Calculated properties

gaseous PI2⁻, singlet, anion of: phosphorus diiodide
functional: ωB97X-D3(BJ)
centre-to-ligand P–I distance: 2.477 Å
bond angle ∠(I–P–I): 99 deg